Simulation summary

Formula & Space group & System & Method & Remark & Mean electron effective mass [electron masses] & observed \\
\hline
BrCl2CsPb perovskite & P4/mmm & +0.75% uniaxial strain along [001] & r²SCAN & - & 0.23 & - \\
monoclinic ordered Hf0.25Zr0.75O2 & Pm & -1.2% biaxial strain in the (001) plane & LDA & doubtful & 1.88 & - \\
monoclinic AlBGa2N4 & Cm & - & GGA-PBEsol & - & 0.30 & - \\
rhombohedral ordered Cd0.2Zn0.8S & R3m & - & GGA-PBEsol & - & 0.15 & - \\
monoclinic ordered Si0.25Ge0.75O2 & C2/m & - & GGA-PBE & - & 0.26 & - \\
ordered AlSe0.5S0.5 & - & sheet & GGA-PBE & doubtful & 0.53 & - \\
hexagonal S2SnZn & P-6m2 & at 1 GPa & LDA & doubtful: the gap is so narrow that the bands may be inverted & 0.48 & - \\
monoclinic BrClH4MnO2 & Cm & - & r²SCAN & doubtful & 2.39 & - \\
SiPH6F & - & sheet & TPSS & - & 1.21 & - \\
rhombohedral ordered LiTa0.5Nb0.5O3 & R3 & +3% shear strain between [1-100] and [11-20] & GGA-PBE & - & 0.98 & - \\
rhombohedral C5Si4Zr & R3m & - & GFN1-xTB (tight binding) & - & 4.14 & - \\
orthorhombic ordered Sn0.5Ge0.5N & Ima2 & - & r²SCAN & - & 0.26 & - \\
CdZnHf2O6 & R3 & - & GGA-PBEsol & - & 0.41 & - \\
β-Pb3P2O8 & R-3m & +2% biaxial strain in the (11-20) plane & rev-vdW-DF2 & - & 0.55 & - \\
Mg6S4TeSe & P3 & - & GGA-PBEsol & - & 0.23 & - \\
Ge6S3SeTe2 & C2/m & - & r²SCAN & doubtful: the gap is so narrow that the bands may be inverted & 0.07 & - \\
monoclinic CGe2O6 & C2 & +1.5% shear strain between [010] and [100] & r²SCAN & - & 0.52 & - \\
cubic CdF3K & Pm-3m & on the lattice of KZnF3 & r2SCAN+D4 & - & 0.47 & - \\
cubic BaFeH6Mg & F-43m & - & LDA & - & 0.94 & - \\
rhombohedral S3Sb2 & R-3m & - & PBE+D3(BJ) & doubtful: the gap is so narrow that the bands may be inverted & 0.18 & - \\
rhombohedral PtS8Sn3 & R-3m & - & GGA-PBE & - & 0.53 & - \\
monoclinic MgO3Zn2 & Cm & +2% biaxial strain in the (010) plane & GGA-PBE & - & 0.22 & - \\
monoclinic BaLa2O6Zr & P21/c & - & GGA-PBEsol & - & 0.65 & - \\
monoclinic ordered Sn0.25Si0.75O2 & P2/m & +1.6% biaxial strain in the (001) plane, other dimensions held & GGA-PBEsol & - & 0.37 & - \\
calcite-type CO3Sr & - & +3% uniaxial strain along [1-100], other dimensions held & GGA-PBEsol & - & 0.67 & - \\
gamma-N4Si3 & Fd-3m & +2.4% biaxial strain in the (001) plane, other dimensions held & GFN1-xTB (tight binding) & - & 0.97 & N4Si3 (amorphous): electron mass = 0.5 m_e (film, approximate value) \\
rhombohedral GaO3Sc & R32 & - & GGA-PBE & - & 0.37 & - \\
cubic Cu2Se & Pn-3m & - & r²SCAN & - & 0.36 & - \\
Mg3Cd4HgTe8 & Pm & - & LDA & - & 0.08 & - \\
natroxalate (CNaO2) & - & - & r²SCAN & - & 2.59 & - \\
triclinic ordered Hf0.75Zr0.25O2 & P1 & - & LDA & - & 1.92 & - \\
monoclinic ordered Al0.5Sc0.25In0.25N & P2/m & +2.4% uniaxial strain along [001] & SCAN & doubtful & 0.42 & - \\